First-principles data

* isolated slab with 6 metal-atom layers built from bulk P21/c ZrO₂ in the (100) orientation, adsorbate density 4 H₂O/28 Å² on each face: one-shot HSE06 on r2SCAN+rVV10 orbitals and geometries (remark: not checked against measurements; some molecules are loosely bound and turn easily; sensitive to the arrangement of H; the k-mesh can miss a band edge) ionization potential (IP) at the face with the higher vacuum level 8.50 eV, ionization potential (IP) at the face with the lower vacuum level 8.41 eV, EA (higher-vacuum-level surface) 3.02 eV, electron affinity χ at the face with the lower vacuum level 2.93 eV, calculated E_gap (counting any surface states) 5.5 eV
* a free-standing (001) film of 6 cation layers cut from monoclinic (P21/c) HfO2, with 1 NH3 taken up on each face per 26 Å² cell: r2SCAN+rVV10 (remark: the same calculation in HSE06 missed its lab check; sensitive to the arrangement of H; the k-mesh can miss a band edge) ionisation potential from the bulk valence band maximum at the higher-vacuum-level face 6.52 eV, ionization energy from the bulk VBM at the surface with the lower vacuum level 6.34 eV
* a free-standing (010) film of 2 cation layers cut from monoclinic (P21/c) Hf0.5Zr0.5O2, Hf and Zr in alternate planes, bare: one-shot HSE06 on r2SCAN+rVV10 orbitals and geometries (remark: not checked against measurements; it may have no barrier to the lower form; only metastable; the k-mesh can miss a band edge) ionization potential (IP) at the face with the higher vacuum level 8.31 eV, ionization potential (IP) at the face with the lower vacuum level 8.06 eV, EA (higher-vacuum-level surface) 3.53 eV, electron affinity χ at the face with the lower vacuum level 3.28 eV, calculated E_gap (counting any surface states) 4.8 eV